Task: estimate the B3LYP-D4/C-PCM with no outer waters result for [Sc(HO2)(H2O)5]2+ (solvent: water) (distorted pentagonal bipyramidal, singlet, ligand bound by 1 O and 1 OH, protonated at coordinated O; ligand, in any protonation state: peroxide).
Answer: O-H bond length of the most positive H 0.972 Å, zero-point energy 361.6 kJ/mol and coordination number of Sc 7

Task: estimate the r2SCAN+rVV10 result for interstitial N at the coincidence interface of Pnma NiSi(010) with two sheets of graphene (one solute atom per 1.13 nm², matched at 4:21 surface cells, rotated by 12.6°, graphene strained by 2.4% and 1%) (remark: not checked against measurements; an idealized interface, with no sites tried inside the graphene).
Answer: segregation energy from an interstitial site in bulk NiSi (negative if bound) (most stable site) -3.02 eV

Task: estimate the RPBE result for the B20 CoSi(001) / 4 atomic planes of hcp Ru(0001) / B20 CoSi(001) junction (listed from the bottom up, matched at 5:15:5 surface cells, strained by up to 1.7%, each crystal's close-packed rows turned from the last one's by 3° then 3°) (remark: the same calculation in r2SCAN missed its lab check; an idealized interface).
Answer: work of adhesion (between the Ru and the upper CoSi) 3.08 J/m²

Task: estimate the rev-vdW-DF2 result for Si(CH3)3* on Ir(111) (remark: this method missed its lab check).
Answer: formation energy (against CH4(g), SiH4(g) and H2(g)) -0.72 eV